DFT results

Within HSE06 + Boltzmann transport with a constant mean free path, LaIr₃B₂ (P6/mmm, No. 191) (structure optimized with r2SCAN) (remark: the same calculation in r2SCAN missed its lab check; so anisotropic that a polycrystal's value can lie far from the mean) is found to have an ordinary low-field Hall coefficient RH for B ∥ a at 295 K (negative for electrons) of 1.58 ×10⁻¹⁰ m³/C, a low-field ordinary Hall coeff. (295 K, B ∥ c, n-type negative) of 3.52 ×10⁻¹⁰ m³/C and a directionally averaged low-field Hall coefficient R0 at T = 295 K of 2.23 ×10⁻¹⁰ m³/C. Ag_Zn at the ISF on the (111) plane in ZnTe (zinc telluride) (F-43m, No. 216) (net charge -1 e) was studied in r2SCAN, where its Bader charge of Ag at the site nearest the fault plane equals 0.12 e, its nearest-neighbour distance of Ag at the site closest to the fault plane equals 2.742 Å, its Bader charge of Ag far from the fault equals 0.12 e and its shortest interatomic distance to Ag at a site far from the fault equals 2.741 Å. Within r2SCAN, wz-GaN with a cation-site B concentration of 8.33% (film orientation (0001), -1% biaxial strain, single quasi-random Ga₄₄B₄N₄₈ supercell, mono-domain) (remark: the same calculation in r2SCAN+rVV10 missed its lab check) is found to have a d33,f along the film normal of 0.78 pm/V. the reaction Ni(CH3N(CH3)CH2CHN(CH3)CH3)* → Ni* + CH3N(CH3)CH2CHN(CH3)CH3* on Al/Ni-terminated NiAl(110) was studied in harmonic transition-state theory on r²SCAN+rVV10//rev-vdW-DF2 (remark: the same calculation in rev-vdW-DF2 missed its lab check on barriers; the saddle has no imaginary mode on a rigid slab; DFT didn't follow the whole path), where its base-10 logarithm of the forward reaction rate constant in s⁻¹ at 200 °C equals -1.7, its base-10 logarithm of the forward reaction rate constant in s⁻¹ at 300 °C equals 0.7, its base-10 logarithm of the forward reaction rate constant in s⁻¹ at 400 °C equals 2.4 and its 300 °C reverse rate constant per site at unit coverages, log10(k/s⁻¹) equals 6.1. the bond scission of adsorbed CH₃CH(CH₃)OH that gives CH₃CH(CH₂)OH* and H* on rhodium (111) was studied in rev-vdW-DF2, where its TS C···H distance (bond cleavage) equals 1.49 Å, its ν‡ (magnitude of the imaginary frequency, fixed slab) equals 909 cm⁻¹, its net Bader charge of the adsorbate at the transition state equals 0.02 e and its ZPE correction to the forward barrier equals -0.14 eV. Within HSE06, an O vacancy near the interface of SiO2 on Si(001) under 1.5% biaxial tension (0.3 Å into the Si from interface 1, at a site bonded to 2 Si) (remark: one site in one model) is found to have a net spin magnetic moment in charge state 0 of 0.00 Bohr magnetons and a shortest Si···Si separation across the vacancy, charge state 0 of 2.69 Å. Within rev-vdW-DF2//r²SCAN+rVV10, the reaction N-H* + HfCl4 → N-HfCl3* + HCl at a full inhibitor layer of butanoic acid (bound by nPrCOOH + NH2* → C4H7O2* + NH3; 4.3 per nm²), less one molecule per cell, on a-Si₃N₄ with 4.3 NH₂/nm² and 4.3 NH/nm² (1.16 nm² periodic slab model) (remark: not checked against measurements; its edge-sharing tetrahedra may be unusually reactive; one patch of a glass that a learned potential made; the slab has a lower form) is found to have a ΔE‡ relative to the separated reactants of 0.38 eV, an activation barrier from the adsorbed state of 1.60 eV, a transition-state destabilization by the inhibitor (positive if raised), inhibited minus uninhibited surface at their respective best sites of 1.45 eV, a reaction energy before product desorption, relative to the separated reactants of -0.20 eV and an overall energy change of reaction from isolated reactants to isolated products of -0.11 eV. A C atom (in C3H9O3Si; bonded to 3 H and O; one of 3 alike) of the adsorbed product of the step O-H* + SiPh(OMe)3 → O-Si(OMe)3* + C6H6 on amorphous SiO₂ bearing 4.1 OH groups per square nanometer (θ = 0.69 nm⁻²) was studied in r²SCAN ΔSCF on r²SCAN+rVV10 geometries (remark: its lab check passed, but had no case like this; one small patch, and a learned potential made the glass; the surface is metastable, as it has a lower form; the product may have lower forms), where its C 1s binding energy (referenced to the vacuum level of the adsorbate-free surface, calibrated to one measured line) equals 292.23 eV. an isolated neutral Mg–Nb atom pair (lowest state found, E(AB) − E(A) − E(B)) was studied in scalar-relativistic r²SCAN (remark: not checked against measurements), where its interaction energy ΔE_int at 1.8 Å equals 4.516 eV, its interaction energy ΔE_int at 2 Å equals 1.820 eV, its interaction energy ΔE_int at 2.2 Å equals 0.442 eV, its interaction energy ΔE_int at 2.4 Å equals -0.212 eV and its interaction energy ΔE_int at 2.6 Å equals -0.466 eV. Within r2SCAN, Pd on Ir's site in Ir (Fm-3m) is found to have a relaxation volume in a 216-site supercell of 0.5 Å³, a distance from the point-defect atom to the closest iridium atom of 2.74 Å and a Bader charge of the Pd defect atom of 0.05 e. Si-doped polar orthorhombic (Pca2_1) ZrO₂ with Si on 6.25% of the cation sites and uncompensated vacancies on 1.56% of the O sites (stress-free, Zr₃₀Si₂O₆₃ SQS supercell, one configuration) was studied in r2SCAN (remark: not checked against measurements), where its average low-frequency dielectric constant at constant strain equals 25.8, its one third of the trace of the optical dielectric tensor equals 5.10, its ε11^S (static, a = long axis) equals 20.2, its static dielectric tensor component ε22 at constant strain equals 28.2 and its static relative permittivity εr along the polar c-axis at constant strain equals 29.1. A Zn atom (bonded to 5 O; to 4 O without the defect; 2.57 Å from the defect) at interstitial H (charge +1; as a hydroxyl; nearest metals Ga at 2.3 Å, Zn at 2.5 Å, Zn at 2.6 Å, Ga at 2.6 Å and Zn at 2.8 Å) in amorphous phase of InGaZnO₄ (270 K/ps quench) was studied in r2SCAN (remark: such values missed their lab check; a learned potential made the glass; includes a lasting rearrangement of the glass), where its ⁶⁷Zn NQCC (C_Q) equals -30.6 MHz and its electric-field-gradient (EFG) asymmetry η equals 0.24. the surface reaction CH₃CHC(a) → CH₂CHC(a) + H(a) on the Si termination of hexagonal MoSi₂(10-11) was studied in harmonic transition-state theory on rev-vdW-DF2 (remark: this method missed its lab check on barriers; the surface itself rearranges), where its base-10 logarithm of the forward reaction rate constant in s⁻¹ at 200 °C equals -1.5, its base-10 logarithm of the forward reaction rate constant in s⁻¹ at 300 °C equals 1.0, its base-10 logarithm of the forward reaction rate constant in s⁻¹ at 400 °C equals 2.8 and its 300 °C reverse rate constant per site at unit coverages, log10(k/s⁻¹) equals 1.8. gaseous Si(OMe)3(OPh)⁺ (doublet, cation of: trimethoxy(phenoxy)silane) was studied in ωB97X-D3(BJ), where its Hirshfeld spin population on the phenoxo ligand equals 0.98. polar orthorhombic (Pca21) ZrO₂ with Ca on 6.25% of the cation sites and W on 6.25% of the cation sites (no applied stress, random alloy modelled by one Zr₂₈Ca₂W₂O₆₄ SQS, single-domain, axis convention: 1 the longest axis, 3 parallel to P on the fluorite-referenced branch) was studied in r2SCAN (remark: not checked against measurements), where its piezoelectric coefficient e33 equals -1.77 C/m2, its piezoelectric coefficient e31 equals -2.64 C/m2, its piezoelectric coefficient e32 equals -2.09 C/m2, its piezoelectric coefficient e15 equals -0.37 C/m2 and its piezoelectric coefficient e24 equals 0.74 C/m2. MoCl5 adsorbed on a full inhibitor layer of 1,2,4-triazole (bound by triazole → C2H3N3*; 2.6 per nm²), less one molecule per cell, on bare Mo(110) slab (1.54 nm² periodic slab model) was studied in rev-vdW-DF2//r²SCAN+rVV10 (remark: not checked against measurements), where its molecular adsorption energy (negative if bound) equals -6.56 eV.